Calculated properties

compound, symmetry, functional, result
Mg2Ge2AsP3, "C2, No. 5", PBE, heat of formation -0.32 eV per atom
Li3AgCl3Br, I4mm, PBE, lowest optical-branch frequency at the BZ center (negative for an imaginary mode) 44.37 1/cm